Calculated properties

formula	system	theory	remark	result
SiH₃Cl* → SiH₃* + Cl* on Ni/Si-terminated NiSi(111) with 8.6 preadsorbed CO per nm²	supercell area of 1.16 nm²	optB88-vdW//rev-vdW-DF2	not checked against measurements; the surface itself rearranges; the layer rearranges into a higher form than its reference, and a lower one may exist	ΔE_rxn (species adsorbed separately) -0.32 eV
reaction (Cp)* → cyclo[CCHCHCHCH]* + H* on Ni-terminated δ-Ni2Si(100) (axes b < a < c) precovered with 15.3 Si per nm²	supercell area of 1.05 nm²	optB88-vdW//rev-vdW-DF2	not checked against measurements; the surface itself rearranges	ΔE_rxn (species adsorbed separately) 0.15 eV
SiHCl₃(ads) → SiHCl₂(ads) + Cl(ads) on Si-terminated RhSi(011), MnP structure with axes b < a < c, at an Rh precoverage of 20.2 nm⁻²	supercell area of 1.58 nm²	r²SCAN+rVV10//rev-vdW-DF2	not checked against measurements; an adsorbed state may be short-lived; it may split as it lands	ΔE_rxn (species adsorbed separately) -3.03 eV
ZrF₂* → ZrF* + F* on the Al-terminated D0₂₃ ZrAl₃(110) surface	-	RPBE//rev-vdW-DF2	this method puts whole depositions too far uphill	ΔE_rxn (species adsorbed separately) 0.12 eV
SiH₂Cl₂* → SiH₂Cl* + Cl* on Si-terminated tetragonal WSi₂(112) with 14.5 preadsorbed Si atoms/nm²	supercell area of 1.24 nm²	RPBE//rev-vdW-DF2	not checked against measurements; the surface itself rearranges; the layer rearranges into a lower form than its reference; an adsorbed state may be short-lived; the search may have missed a lower arrangement of the layer	ΔE_rxn (species adsorbed separately) -1.21 eV
*AlClF → *AlF + *Cl on Ni₂Al₃(101̄1) (Al-terminated)	-	rev-vdW-DF2	this method puts whole depositions too far uphill	ΔE_rxn (species adsorbed separately) -0.42 eV
SiH₂Cl₂* → SiHCl₂* + H* on Co/Si-terminated CoSi(100) with 3.4 preadsorbed CH₂CHCH₂ per nm²	supercell area of 1.17 nm²	r²SCAN+rVV10//rev-vdW-DF2	not checked against measurements; the layer rearranges into a higher form than its reference, and a lower one may exist; an adsorbed state may be short-lived; it may split as it lands; the slab's lower magnetic state isn't used	ΔE_rxn (species adsorbed separately) -0.17 eV
CH₂CH(CH)O* + O* -> CHCH(CH)O* + OH* on Rh (100)	-	RPBE//rev-vdW-DF2	not checked against measurements	ΔE_rxn (species adsorbed separately) 0.04 eV
bare GaP(110)	etch step *GaCl2 + Cl2(g) → *GaCl2-Cl + Cl (on 1 P), where Cl is shared with Ga (Cl2 splitting its Cl-Cl bond; once the site has reacted with 2 Cl2), 1.25 nm² cell	rev-vdW-DF2//r²SCAN+rVV10	not checked against measurements	E(product) − E(separated reactants) -2.97 eV
hydroxylated monoclinic HfO₂(1̄11) surface bearing 2.3 terminal OH, 2.3 bridging OH and 2.3 H₂O per nm²	reaction O-H* + Hf(NMe2)4 → O-Hf(NMe2)3* + HNMe2 (first ligand exchange), cell area 1.31 nm²	RPBE//r²SCAN+rVV10	not checked against measurements	reaction energy after byproduct desorption, relative to the separated reactants 0.79 eV; E_rxn at the preferred site among those considered (non-interacting reactants to non-interacting products) -0.31 eV; energy of the adsorbed products relative to the separated reactants, prior to desorption 1.64 eV; energy of desorption of the volatile reaction product -0.85 eV
dissociation of adsorbed Si(CH₃)₂(N(C(CH₃)(NCH₃))(CH₃)) into adsorbed Me-amd and adsorbed Si(CH₃)₂ on Co(0001)	Me-amd: N,N'-dimethylacetamidinate	optB88-vdW//rev-vdW-DF2	not checked against measurements	ΔE_rxn (species adsorbed separately) 0.09 eV
Al(CH₃)Cl₂(ads) → AlCl₂(ads) + CH₃(ads) on NiAl(100) with Al termination	-	optB88-vdW//rev-vdW-DF2	this method puts whole depositions too far uphill	ΔE_rxn (species adsorbed separately) 0.15 eV